| compound | symmetry | case | theory | calculated band gap [eV] | observed |
|---|---|---|---|---|---|
| As2SeSBr2 | Pm | - | DD-r²SCANH | 1.9 | - |
| trigonal InBN2 | P3m1, No. 156 | in the GaBN2 lattice | PBEsol | 1.5 | - |
| rhombohedral MgPb5Se6 | R32, No. 155 | - | HLE17 | 1.6 | - |
| β-cristobalite-type GeO2 | I-42d, No. 122 | - | HSE06 | 5.7 | GeO2 (rutile, P42/mnm): optical gap = 5.35 eV (direct-allowed transition) |
| rhombohedral Ba3ZnO4 | R-3c, No. 167 | - | AM05 | 2.1 | - |
| rhombohedral Fe3Cu4 | R3, No. 146 | (10-10) in-plane biaxial strain of +3% | r2SCAN | 0.0 | - |
| orthorhombic ScAuSnS3 | Cmcm, No. 63 | - | HSE06 | 1.0 | - |
| cubic AgRa2ReO6 | Fm-3m, No. 225 | - | DSH | 3.2 | - |